| Formula | System | Theory | CBM depth below vacuum [eV] |
|---|---|---|---|
| SnS2 (stannic sulfide) | nanosheet, uniaxial ε = -1.6% along the shortest lattice translation | PBE | 5.27 |